Computed values

Calculations on an ordered monolayer of the carboxylic acid C13H26O2 (R-COOH → RCOO* + ½ H2, R = dodecyl) on bare WC(0001), ending in W (5.47 molecules per nm², 2 per cell) with BEEF-vdW on rev-vdW-DF2 geometries (remark: not checked against measurements) yield a work function of the uncoated surface of 5.10 eV.
Calculations on an ordered monolayer of the thiol C2H6S (R-SH → RS* + ½ H2, R = ethyl) on pristine Al(111) (3.63 molecules per nm², 1 per cell) with BEEF-vdW on rev-vdW-DF2 geometries (remark: not checked against measurements) yield a work function of the uncoated surface of 4.29 eV.
With optB88-vdW on rev-vdW-DF2 geometries, we obtain for an ordered monolayer of C6H6O (R-OH → RO* + H*, R = phenyl, H* on a surface anion) on clean (110) facet of RuO<sub>2</sub> (3.4 molecules per nm², 2 per cell) (remark: not checked against measurements; r2SCAN+rVV10's magnetism here may be an artefact; noisy by about 0.05 eV) a work function of the uncoated surface of 5.76 eV.
Calculations on an ordered monolayer of the thiol C11H24OS (R-SH → RS* + ½ H2, R = 11-hydroxyundecyl) on clean (110) facet of NiAl (3.46 molecules per nm², 2 per cell) with optB88-vdW on rev-vdW-DF2 geometries (remark: not checked against measurements; noisy by about 0.05 eV) yield a work function of the uncoated surface of 4.88 eV.
With optB88-vdW on rev-vdW-DF2 geometries, we obtain for an ordered monolayer of the phosphonic acid C6H7O3P (R-PO(OH)2 → RPO3* + H2, R = phenyl) on clean (110) facet of RuAl (3.99 molecules per nm², 2 per cell) (remark: not checked against measurements; r2SCAN+rVV10's magnetism here may be an artefact; noisy by about 0.05 eV) a work function of the uncoated surface of 4.92 eV.
Calculations on an ordered monolayer of the alcohol C8H18O (R-OH → RO* + ½ H2, R = octyl) on pristine Au(111) (4.58 molecules per nm², 1 per cell) with optB88-vdW on rev-vdW-DF2 geometries (remark: not checked against measurements; noisy by about 0.05 eV; without the herringbone reconstruction) yield a work function of the uncoated surface of 5.46 eV.
Calculations on an ordered monolayer of the alkyne C12H5F17 (R-C≡CH → RCC* + ½ H2, R = 1H,1H,2H,2H-perfluorodecyl) on pristine Ni(111) (2.75 molecules per nm², 1 per cell) with optB88-vdW on rev-vdW-DF2 geometries (remark: not checked against measurements; noisy by about 0.05 eV) yield a work function of the uncoated surface of 5.38 eV.
With optB88-vdW on rev-vdW-DF2 geometries, we obtain for an ordered monolayer of the thiol C4H10S (R-SH → RS* + ½ H2, R = butyl) on β-Mo<sub>2</sub>N, clean (001) surface (5.54 molecules per nm², 1 per cell) (remark: not checked against measurements; r2SCAN+rVV10's magnetism here may be an artefact; noisy by about 0.05 eV) a work function of the uncoated surface of 4.15 eV.
With r2SCAN+rVV10 on rev-vdW-DF2 geometries, we obtain for an ordered monolayer of the carboxylic acid C12H25NO2 (R-COOH → RCOO* + ½ H2, R = 11-aminoundecyl) on bare Ir(111) (3.93 molecules per nm², 1 per cell) (remark: not checked against measurements) a work function of the uncoated surface of 5.63 eV.
With optB88-vdW on rev-vdW-DF2 geometries, we obtain for an ordered monolayer of the carboxylic acid C12H22O2 (R-COOH → RCOO* + ½ H2, R = undec-10-enyl) on pristine Ru(0001) (5.29 molecules per nm², 1 per cell) (remark: not checked against measurements; noisy by about 0.05 eV) a work function of the uncoated surface of 5.31 eV.